Simulation summary

1. dissociative attachment of a free electron to MoF$_{2}$Cl$_{4}$ (gas phase, products MoFCl$_{4}$⁻ and F): PBE0-D3(BJ)//ωB97X-D3(BJ) (remark: not checked against measurements) thermochemical threshold energy at 0 K -1.15 eV
2. two-atom system of uncharged Ni and Cd in free space, lowest electronic state identified: scalar-relativistic r2SCAN highest occupied orbital energy (0.7 Å apart) -5.02 eV, highest occupied orbital energy (0.8 Å apart) -4.88 eV, highest occupied orbital energy (0.9 Å apart) -4.87 eV, highest occupied orbital energy (1 Å apart) -4.94 eV, highest occupied orbital energy (1.1 Å apart) -4.55 eV, highest occupied orbital energy (1.2 Å apart) -4.13 eV
3. the gas-phase reaction Si(SiMe3)4 → Si(SiMe3)3 + SiMe3: r2SCAN-D4//PBE0-D3(BJ) bond dissociation enthalpy at 298 K 297.6 kJ/mol
4. otherwise uncovered (001) face of germanium in its 2×1 reconstruction, band of the bend of GeH bonded to three Ge (2 modes per cell) at the reacting site before the step I* + H* → HI(g) (at facing atoms of two dimer rows (Ge-I and Ge-H)), 2.6 nm² supercell: rev-vdW-DF2 (remark: not checked against measurements) infrared intensity (per cell, field normal to the surface) 0.2 km/mol
5. Cu adatom on CuAl(11$\bar{1}$) (C2/m, Al termination), lowest-energy surface rearrangement found without enlarging the surface cell, lattice angle β = 125°: r²SCAN (remark: not checked against measurements; its lowest form is Cu on Al's site plus Al adatom; a lower form of the defect may exist; this form of the face wouldn't be stable in equilibrium; the path runs obliquely to this direction) Vineyard attempt frequency (across [1-10]) 55 THz, magnitude of the saddle's imaginary frequency (across [1-10]) 2.1 THz
6. Ge–Ge bond oxidation in GeH$_{2}$(GeH$_{3}$)-GeH$_{3}$ (a germanium cluster model) by HOCl in aqueous solution, oxidation in a single elementary step, 1 molar etchant, 3 more waters included explicitly: LC-ωPBE-D3(BJ)/SMD//B3LYP-D4 (remark: this method missed its lab check) Gibbs energy of the reactant complex relative to the separated reactants (25 °C) 24.9 kJ/mol, Gibbs energy of the transition state relative to the separated reactants (2 Ge-O bonds form, Ge-Ge breaks, O-Cl breaks and H transfer, 25 °C) 173.8 kJ/mol, Gibbs energy of the product complex relative to the separated reactants (25 °C) -269.6 kJ/mol
7. bare NiAl(110), surface Ni atom (bonded to 6 Al and 4 Ni, and to Mo of the adsorbate; 0.2 Å below the adsorbate-free surface's top heavy atom) beside reacted MoOCl4 (split into Cl3MoO (on Al and Ni) and Cl (on Al and Ni)), coverage 1.08 per nm²: r2SCAN ΔSCF on r2SCAN+rVV10 geometries (remark: its lab check passed, but had no case like this; other products may be lower) core-level Ni 2p3/2 binding energy (from the Fermi level, calibrated to one measured line) 853.36 eV, core-level Ni 2p3/2 binding-energy shift (relative to the substrate's own line) 0.48 eV, initial-state part of the Ni 2p3/2 shift (relative to the substrate's own line) 0.63 eV, final-state (screening) part of the Ni 2p3/2 shift (relative to the substrate's own line) -0.15 eV
8. alpha-quartz silica, P-C pair (P$_{Si}$–C$_{Si}$), charge 0, spin 1/2, about C1 symmetry, nucleus: Si with 4 O at 1.61 to 1.63 Å, 2.7 Å from the atom with the most spin: HSE (remark: this charge is never the stable one) net spin on the atom (in its Voronoi cell) 0.005 electrons, net p spin on the atom (in its PAW sphere) 0.002 electrons, net d spin on the atom (in its PAW sphere) 0.002 electrons
9. the gas-phase dissociative electron attachment e⁻ + InMe(AsH3) → In(AsH3) + CH3⁻: r2SCAN-D4//ωB97X-D3(BJ) (remark: not checked against measurements) thermochemical threshold energy at 0 K 2.17 eV
10. amorphous In-Ga-Zn oxide (In:Ga:Zn = 3:2:1), In atom (bonded to 6 O; 3.85 Å from the defect) at interstitial H (charge -1; as a hydroxyl; nearest metals Ga at 2.4 Å, In at 2.8 Å, In at 2.9 Å, In at 3.1 Å and Ga at 3.1 Å): HSE06 on r2SCAN geometries (remark: such values missed their lab check, which had only other elements; a learned potential made the glass; metals trap two of the electrons, and in HSE06 such forms are almost never as stable as charge +1; includes a lasting rearrangement of the glass) quadrupole coupling C_Q of ¹¹⁵In 200 MHz
11. reaction Mo(PhEt)2* → Mo(PhEt)* + PhEt* on Mo(110) precovered with 9.1 H per nm², 1.75 nm² cell, PhEt: ethylbenzene: r2SCAN+rVV10//rev-vdW-DF2 (remark: the same calculation in rev-vdW-DF2 missed its lab check on clean surfaces' barriers; the path may rise further; only an estimate, as no saddle converged) activation barrier from the adsorbed reactant 1.06 eV
12. gas-phase ion-pair formation e⁻ + Si(OH)2(OEt)2 → Si(OH)(OEt)2⁺ + OH⁻ + e⁻: ωB97M-V//ωB97X-D3(BJ) (remark: not checked against measurements) thermochemical threshold energy at 0 K 10.17 eV
13. orthorhombic GaRhY (space group Pnma), at the r2SCAN equilibrium geometry, lattice constants ordered b < a < c: HSE mean Fermi velocity 5.26 ×10⁵ m/s
14. a-InGaZnO (In:Ga:Zn = 2:1:1), Zn atom (neighbours O at 1.96, 2.00, 2.07 and 2.16 Å; H at 1.72 Å; nearest metal Zn at 2.81 Å; 1.72 Å from the defect) at interstitial H (charge -1; as H on metal; nearest metals Zn at 1.7 Å, Zn at 1.8 Å, In at 2.1 Å, In at 3.1 Å and In at 3.3 Å): r2SCAN ΔSCF (remark: not checked against measurements; a learned potential made the glass; usually not the lowest form at this charge; without the cell's charged background, about 0.2 eV higher per unit of positive charge) core-level Zn 2p binding-energy shift (relative to its element's mean in the defect-free film) -0.10 eV
15. hydroxylated rutile SnO2(110), with 4.7 terminal OH and 4.7 bridging OH per nm²: PBEsol ΔSCF on r2SCAN+rVV10 geometries (remark: its lab check passed, but had no case like this) core-level O 1s binding energy (interior line, about 7 Å deep, from the vacuum level, calibrated to one measured line) 535.94 eV
16. 3-atom Ni cluster on Ru(0001), with a full layer of H in fcc hollows, lowest-energy configuration found, surface reaction allowed: RPBE (remark: the same calculation in r2SCAN+rVV10 missed its lab check; it reacts with the surface, and a lower structure may well be missing) binding energy per atom against isolated adatoms (positive if bound) 0.75 eV, energy per atom relative to the bulk metal 0.55 eV, binding energy per atom against free atoms (positive if bound) 3.58 eV
17. third intermediate in the aqueous cleavage of the Si-N bond of Si(NH2)2(OH)-N(SiH3)2 (a cluster model of silicon nitride) by water (helped by H3PO4), 3 further explicit waters, etchant at 1 mol/L, associative path; at this point: adduct: B3LYP-D4/C-PCM Si-N distance (bond to the leaving group) 1.798 Å
18. amorphous Al$_{2}$O$_{3}$ surface with OH at an areal density of 7.2 nm⁻², C atom (bonded to 2 H, C and Ru) of intact adsorbed RuCpEt(CO)2, coverage = 0.90/nm2: PBEsol ΔSCF on r2SCAN+rVV10 geometries (remark: not checked against measurements; one small patch, and a learned potential made the glass; the surface is metastable, as it has a lower form) core-level C 1s binding-energy shift (relative to C bonded to 2 H, C and Ru in gaseous RuCpEt(CO)2) -0.23 eV
19. free-standing HfO$_{2}$ slab (parent phase: tetragonal P42/nmc, orientation: (001), cation layers: 4), reference cell for hkl: 3.6 × 3.6 × 5.2 Å, adsorbate loading per face: 2 H$_{2}$O per 25 Å²: r2SCAN+rVV10 (remark: not checked against measurements; the film left that phase as it relaxed, and what it became depends on the search) mean bond length of O bound to 2 cations (at the surface) 2.01 Å, mean Bader charge of O bound to 2 cations (at the surface) -1.26 e, mean bond length of O bound to 3 cations (at the surface) 2.12 Å, mean Bader charge of O bound to 3 cations (at the surface) -1.34 e, mean bond length of OH bound to 2 cations (at the surface) 2.19 Å, mean Bader charge of OH bound to 2 cations (at the surface) -0.70 e
20. Si$_{2}$H$_{6}$(ads) on TiSi$_{2}$(111) (C54 phase, Si termination) with a precoverage of 8.8 Si/nm², 1.36 nm² surface supercell: RPBE//rev-vdW-DF2 (remark: the same calculation in rev-vdW-DF2 missed its lab check on clean surfaces) adsorption energy (negative if bound) 0.22 eV
21. amorphous InGaZnO$_{4}$, 13 O atoms (those within 4 Å of the defect) at an O vacancy holding one H (charge +1; as H on metal; the missing O was bonded to 1 In, 1 Ga and 1 Zn; nearest metals Zn at 1.9 Å, Ga at 2.0 Å, In at 2.2 Å, Ga at 2.6 Å and Ga at 2.9 Å): r²SCAN (remark: not checked against measurements; a learned potential made the glass; without the cell's charged background, about 0.2 eV higher per unit of positive charge) mean initial-state O 1s binding-energy shift (relative to the same atoms without the defect) 0.11 eV
22. gaseous Ge(allyl)Me3, name: (allyl)trimethylgermane: binary-encounter-Bethe (BEB) theory on Hartree-Fock orbitals with an ωB97M-V threshold (remark: not checked against measurements) peak total electron-impact ionization cross section 19.6 Å², electron energy at the peak of the ionization cross section 71 eV
23. gaseous Ir(C5Me5), name: (pentamethylcyclopentadienyl)iridium: binary-encounter-Bethe (BEB) theory on Hartree-Fock orbitals with an ωB97M-V threshold (remark: not checked against measurements; Hartree-Fock's electronic state may differ from DFT's; a ground state's spin is unsure) peak total electron-impact ionization cross section 30.4 Å², electron energy at the peak of the ionization cross section 72 eV
24. N occupying the oxygen site in amorphous 2:1:2 In-Ga-Zn oxide, parent site O, CN = 4: Ga (1.90 Å), Zn (2.05, 2.05, 2.05 Å): r²SCAN (remark: a learned potential made the glass; not checked against measurements, and a related check on crystals missed; a single hole may be bound too weakly; one site in one model) transition level below conduction band (+1/0) -0.33 eV, transition level below conduction band (0/-1) 0.22 eV, transition level above valence band (+1/0) 1.49 eV, transition level above valence band (0/-1) 0.94 eV
25. Si-O bond-breaking reaction in wet etching of borosilicate glass (modeled as a Si(OH)$_{3}$-OB(OH)$_{2}$ cluster) by aqueous OH⁻, with 3 extra explicit water molecules and 1 M etchant, via an associative route: LC-ωPBE-D3(BJ)/SMD//B3LYP-D4 (remark: this method missed its lab check) Gibbs energy barrier at 25 °C (largest rise from the reactants or any minimum reached first) 56.5 kJ/mol, log10 of the Eyring rate per bond in s⁻¹ (25 °C, 1 mol/L of etchant) 2.9
26. Rh adatom on free-standing single-layer 1H-MoS$_{2}$ under 4% biaxial tensile strain, with one S vacancy in the top face and one in the bottom face as close as possible, adsorption minimum, periodically repeated 79-atom sheet: r2SCAN+rVV10 highest filled level relative to the vacuum (on the atom's side) -5.74 eV, lowest empty level relative to the vacuum (on the atom's side) -5.14 eV
27. In-Ga-O in the amorphous phase (In:Ga at. ratio 1:5), In atom (neighbours O at 2.04, 2.06, 2.10, 2.18 and 2.30 Å; nearest metal Ga at 3.25 Å; 5.19 Å from the defect) at an O vacancy (charge +1; the missing O was bonded to 1 In and 2 Ga; nearest metals Ga at 1.5 Å, Ga at 2.0 Å, In at 2.5 Å, Ga at 3.3 Å and Ga at 3.6 Å): LAK on r2SCAN geometries (remark: a learned potential made the glass; this form is never the stable one in HSE06) net s spin on the atom (in its PAW sphere) 0.005 electrons, net p spin on the atom (in its PAW sphere) 0.003 electrons, net d spin on the atom (in its PAW sphere) 0.000 electrons
28. CF adsorbed on hydroxylated monoclinic ZrO2(-111), with 4.5 bridging OH per nm², coverage 0.75 per nm², reacted: split into CO (with O from the surface, on Zr) and F (on Zr), 1 C-F bond opened: HSE06-D3//r2SCAN+rVV10 (remark: not checked against measurements; other products may be lower) reactive adsorption energy from the gas (negative if exothermic) -3.68 eV
29. isolated Sb atom on suspended single-layer h-BN with a V_B defect whose 3 nearest-neighbour atoms are replaced by O, at the saddle point for penetration through the sheet: r2SCAN+rVV10 distance from the sheet's mid-plane 0.04 Å, Bader charge of Sb 0.90 e, Hirshfeld moment of Sb 0.64 μB, net spin moment 1 μB, shortest Sb-O distance 2.08 Å, shortest Sb-B distance 2.14 Å
30. Si(OH)$_{3}$-NHSi(CH$_{3}$)$_{3}$ cluster model of SiCN in the second intermediate state of silicon–nitrogen bond scission by OH⁻ in water, 3 further explicit waters, etchant at 1 mol/L, associative path; at this point: adduct: ωB97M-V/SMD//B3LYP-D4 Si-N Wiberg bond order (bond to the leaving group) 0.39, intrinsic atomic orbital charge on the central Si 1.84 e, intrinsic atomic orbital charge on the leaving N -0.92 e
31. monolayer SnTe in the SnS structure, biaxially strained by +2%, polar distortion removed, polar-phase cell retained: r2SCAN+rVV10 (remark: not checked against measurements) energy relative to the polar form 47.11 meV per 4-atom cell
32. gas-phase RhF$_{2}$(NH$_{2}$) fragmenting into RhF(NH$_{2}$) and atomic fluorine: r2SCAN-D4//ωB97X-D3(BJ) (remark: not checked against measurements; a ground state's spin is unsure) bond dissociation energy at 0 K 3.85 eV